Simulation summary

r2SCAN + SOC predicts that cubic AgFe₄Ta (F4̄3m, cubic) has a spin magnetisation of 1.23 T.
r2SCAN + SOC gives cubic Cr₄ZnCuTe₈ (F4̄3m, cubic) a spin magnetisation of 0.38 T.
r2SCAN + SOC predicts that cubic Cr₄AlMnS₈ (F4̄3m, cubic) has a spin magnetisation of 0.36 T.
r2SCAN + SOC gives tetragonal FeMn₃Y₂Ge₄ (P4̄m2, tetragonal) a spin magnetisation of 0.38 T.
r2SCAN + SOC predicts that VFeZn (P3m1) has a spin magnetisation of 0.34 T.
r2SCAN + SOC gives tetragonal Zn₆AgMn (P4/mmm, tetragonal) a spin magnetisation of 0.35 T.
r2SCAN + SOC predicts that Eu(SCN)2 (C2/c) has a spin magnetisation of 0.63 T.
r2SCAN + SOC gives cubic ZnCo₄Zr (F4̄3m, cubic) a spin magnetisation of 0.83 T.
r2SCAN + SOC gives cubic GaMnFe₂ (F4̄3m, cubic) a spin magnetisation of 1.89 T.
r2SCAN + SOC predicts that orthorhombic SnFe₂Sc₆ (Immm, orthorhombic) has a spin magnetisation of 0.09 T.
r2SCAN + SOC gives cubic IrFe₂Ti (F4̄3m, cubic) a spin magnetisation of 1.10 T.
r2SCAN + SOC predicts that tetragonal AgPd₅Fe₄ (P4/mmm, tetragonal) has a spin magnetisation of 1.17 T.
r2SCAN + SOC gives cubic Cr₂AlS₄ (Fd3̄m, cubic) a spin magnetisation of 0.63 T.
r2SCAN + SOC gives cubic PtFe₃ (Fm3̄m, cubic) a spin magnetisation of 2.10 T. Experimentally, PtFe3 (Cu3Au type, Pm-3m) has a saturation moment per atom of 2.24 μB (0 K, ordered state).
r2SCAN + SOC gives rhombohedral Ga₂Fe₇Sc₃ (R3̄m, rhombohedral) a spin magnetisation of 0.86 T.
r2SCAN + SOC predicts that cubic PdMn₅S₈ (F4̄3m, cubic) has a spin magnetisation of 0.41 T.